Calculated properties

Formula, Space group, experimental value, Method, Density ρ [g cm⁻³], Energy above the convex hull of competing phases [meV per atom], Cohesive energy Ec [eV/atom], Total density of states (TDOS) at EF [per eV per atom]
Al3La9N2, "P4/mmm, No. 123", -, DFT (r2SCAN), 5.78, 22, 4.66, 0.70
GaZn3Ti4, "Pmmm, No. 47", -, DFT (r2SCAN), 6.15, 8, 3.59, 0.45
Al3Zr4, "P6/mmm, No. 191", density = 5.3 g/cm³ (theoretical density), DFT (r2SCAN), 5.36, -42, 5.30, 0.47
Pd2Te3, "R-3m, No. 166", -, r2SCAN+rVV10, 8.39, 21, 3.62, 0.35